r²SCAN+rVV10 gives SrCe5P6 (C2/m) a mean Bader charge (Sr) of 1.42 e, a mean Bader charge (Ce) of 1.71 e and a mean Bader charge (P) of -1.66 e.
DFT (r2SCAN) predicts that V6Mo (R-3) has a mean Bader basin volume (V) of 12.8 Å³ and a mean Bader basin volume (Mo) of 18.3 Å³.